Task: estimate the r²SCAN result for the (110) surface of Mg2VO3 (I4/mmm).
Answer: surface energy γ 1.19 J m⁻²

Task: estimate the r²SCAN result for the Ti4C2ON (0001) surface (R-3m, no. 166).
Answer: surface energy γ 1.57 J m⁻²

Task: estimate the r²SCAN result for the (100) surface of La2BiSbO4Se2 (Amm2).
Answer: surface energy γ 0.89 J m⁻²

Task: estimate the r²SCAN result for the intermetallic Hf3ZrNb2Al2 (0001) surface (P-6m2, no. 187).
Answer: surface energy γ 2.00 J m⁻²

Q: What does r²SCAN give for the (001) surface of Li2NiIr2Zn (Amm2) (no spin)?
A: The surface energy γ is 1.44 J m⁻².

Task: estimate the r²SCAN result for the zincblende CoN (110) surface.
Answer: surface energy γ 1.50 J m⁻²

Task: estimate the r²SCAN+rVV10 result for the (0001) surface of Cs2Au3Br (P-3m1).
Answer: surface energy γ 0.42 J m⁻²

Task: estimate the r²SCAN result for the (11-20) surface of zinc titanium nitride Zn3Ti4N7 (R3, no. 146).
Answer: surface energy γ 1.46 J m⁻²

Q: What does r²SCAN give for the (10-17) surface of KYHf3CN4 (R3m) (remark: may be polar)?
A: The surface energy γ is 1.60 J m⁻².

Task: estimate the r²SCAN result for the (100) surface of ZnSi3ON4 (C2/m).
Answer: surface energy γ 1.20 J m⁻²

Q: What does r²SCAN+rVV10 give for the Ga2O2NCl5 (011) surface (P-1, no. 2)?
A: The surface energy γ is 0.12 J m⁻².

Task: estimate the r²SCAN result for the (001) surface of thallium cadmium telluride Tl2Cd3Te4 (Ibam, no. 72).
Answer: surface energy γ 0.13 J m⁻²